Computed values

compound & space group & case & expt. & theory & remark & result \\
\hline
Pb5 Se4 Te1 & #166 & - & - & DFT-LDA & - & volume per atom 29 Å^3/atom \\
Hf1 Ta2 W5 & #25 & - & - & GGA-PBEsol & - & N(E) within ~0.2 eV of E$_{F}$ 0.882 states/eV per atom; G$_{VRH}$ 78.77 GPa; Hill Young's modulus E$_{H}$ 214.1 GPa; Hill-averaged Poisson ratio 0.359; isotropic aggregate V$_{P}$ 4.467 km/s; isotropic aggregate V$_{S}$ 2.096 km/s \\
Al2 Bi1 Sb1 & #122 & fixed Ga$_{2}$SbBi cell & - & DFT-LDA & - & calculated bandgap energy 0.8 eV \\
Cd1 Hg2 Te3 & #156 & - & - & DFT-LDA & - & calculated bandgap energy 0.0 eV \\
Ag2 Cs3 P2 Rb1 & #6 & - & - & r2SCAN+D4+SOC & doubtful & CBM effective mass 0.38 m_e \\
Na2 P1 S4 Tl1 & #121 & - & - & r2SCAN meta-GGA & doubtful & directional harmonic mean hole mass ⟨1/m$_{h}$*⟩⁻¹ 0.780 m_e \\
As1 Ga1 Se1 Si1 & #156 & - & - & rev-vdW-DF2 & without LO-TO splitting & maximum zone-center phonon frequency (no LO-TO splitting) 434 1/cm \\
LiLa2CuO2S2 & P-4m2 & -0.8% biaxial strain in the (100) plane & - & GGA-PBEsol & - & strain-induced change in total energy 1.119 meV/atom; mean in-plane stress (negative in compression) -1.375 GPa \\
ZrIn2Ga & P4/mmm & - & - & r2SCAN meta-GGA & - & formation enthalpy -0.3 eV per atom \\
Li2 Ra1 S4 Si1 & #121 & - & - & DD-RSH-CAM & - & calculated bandgap energy 4.7 eV \\
Al1 Ga3 N4 & #121 & +1.2% (001) biaxial strain & Al0.25Ga0.75N (alloy, amorphous): optical gap 4.1 eV (film, from transmission cutoff near 300 nm, UV-visible transmission) & HSE06 hybrid DFT & - & calculated bandgap energy 3.5 eV \\
MgTiO$_{3}$ (magnesium metatitanate) & #155 & fixed MgHfO$_{3}$ cell & unstrained MgTiO3 (R-3): band gap 3.7 eV (298 K) & DSH & - & calculated min. direct gap 3.803 eV \\
Cd2 S1 Te1 & #31 & under 2 GPa & - & HSE06 hybrid DFT & - & volume per atom 29 Å^3/atom \\
Bi2SO6 & Ccce & - & - & MACE-MPA-0 (machine-learned potential) & - & formation enthalpy -1.5 eV per atom \\
Cu2 In3 & #164 & fixed Pd$_{2}$In$_{3}$ cell & - & GGA-PBEsol & - & calculated bandgap energy 0.0 eV \\
Cr4 Ta1 Ti1 & #216 & - & - & MS-PBEl & - & formation enthalpy 0.0 eV per atom \\
Ca2 Cu1 O4 & #139 & fixed Sr$_{2}$CuO$_{4}$ cell & - & optB86b-vdW & - & calculated bandgap energy 0.0 eV \\
LiTaRuPb & F-43m & - & - & GGA-PBEsol & - & volume per atom 16 Å^3/atom \\
CuInTe2 & R3m & - & - & DFT-LDA & doubtful: it includes the strain energy of another functional's geometry & ΔE (vs. I-42d phase) 47.26 meV/atom \\
AgAlO2 & Pna21 & +1.5% uniaxial strain along [001] & - & r2SCAN meta-GGA & - & wavenumber of the lowest-lying optical phonon at the Brillouin zone centre (negative if imaginary) 50.24 1/cm; relative permittivity ε$_{r}$ (electronic contribution, averaged over directions) 3.871; long-wavelength index of refraction (isotropic average) 1.968 \\
Bi1 Sc4 Te4 & #12 & - & - & PET-MAD-S 1.6 (machine-learned potential) & - & wavenumber of the lowest-lying optical phonon at the Brillouin zone centre (negative if imaginary) 56.47 1/cm \\
Co2 Ga3 Hg1 Ni2 & #69 & - & - & r2SCAN+rVV10 & doubtful: it includes the strain energy of another functional's geometry & formation enthalpy -0.1 eV per atom \\
W2N & Pmmn & - & W2N (cubic, Fm-3m): density 17.7 g/cm³ & r2SCAN meta-GGA & - & calculated density 17.50 g/cm³; mean nearest-neighbour distance 2.134 angstrom; lattice parameter a 2.875 angstrom; cell parameter along the b axis 4.186 angstrom; c 6.021 angstrom; W-site bond distance averaged over the first neighbor shell 2.175 angstrom \\
B1 In1 Sb2 & #115 & - & - & HLE17 & - & calculated bandgap energy 0.0 eV \\